| crystal | space group | system | functional | remark | result |
|---|---|---|---|---|---|
| I4/mmm In(001) on Fm-3m KBr(100) | - | - | r²SCAN+rVV10 with HSE06 band edges | this method failed a lab check: a barrier's change between two metals on one substrate | n-SBH 2.56 eV; p-SBH 2.95 eV |
| MgBr2(0001)/Er2O2Se(0001) heterostructure | - | - | r²SCAN+rVV10 with HSE06 band edges | 4f levels left out | valence band offset ΔEv (positive if lower in Er2O2Se) -3.70 eV; conduction band offset ΔEc (positive if lower in Er2O2Se) -1.21 eV |
| CaZrO3(010)/BaSrTi2O6(110) [perovskite (100)] heterostructure | - | - | r²SCAN+rVV10 with HSE06 band edges | - | valence band offset ΔEv (positive if lower in BaSrTi2O6) -0.475 eV; conduction band offset ΔEc (positive if lower in BaSrTi2O6) 1.85 eV |
| orthorhombic Be2RuNi2Tm | #65 | (150)-oriented surface, spin-restricted | LDA | - | surface formation energy 2.6 J/m² |
| P-6m2 WC(10-10) on F-43m GaSb(110), fit 2 | - | - | r²SCAN+rVV10 | this method failed a lab check: work of separation | work of separation W_sep 1.47 J/m² |
| PbF2(111)/LaSeF(10-12) heterostructure, fit 2 | - | - | r²SCAN+rVV10 with HSE06 band edges | - | valence band offset ΔEv (positive if lower in LaSeF) -2.49 eV; conduction band offset ΔEc (positive if lower in LaSeF) 0.493 eV |
| P-6m2 NbN(10-10) on Fm-3m Cu(100) | - | - | r²SCAN+rVV10 | - | work of separation W_sep 2.02 J/m²; shortest interatomic distance across the interface 2.00 Å; contact potential difference Φ(NbN) − Φ(Cu) 0.894 eV |
| Ir(001)–Ta2O5(100) interface | - | - | r²SCAN+rVV10 | this method failed a lab check: a work of adhesion's change between two substrates | work of separation W_sep 1.68 J/m²; effective work of adhesion min(W_sep, 2γ_metal) 1.68 J/m²; contact angle 122 deg |
| I41/a BaWO4(001) on Fd-3m Ge(100) | - | - | r²SCAN+rVV10 | - | work of separation W_sep 0.645 J/m²; shortest interatomic distance across the interface 2.01 Å; interface dipole potential -1.31 eV |
| triclinic Sn3Zn4CdHg3PbO16 | #1 | (1-10)-oriented surface | r²SCAN | - | surface formation energy 0.9 J/m² |
| Li3Sb(111)/SiC2N4(111) heterostructure | - | - | r²SCAN+rVV10 with HSE06 band edges | - | valence band offset ΔEv (positive if lower in SiC2N4) 3.54 eV; conduction band offset ΔEc (positive if lower in SiC2N4) -0.995 eV |
| BaS(100) on RuTe2(100) | - | - | r²SCAN+rVV10 | - | work of separation W_sep 0.400 J/m²; shortest interatomic distance across the interface 3.48 Å; interface dipole potential -0.704 eV |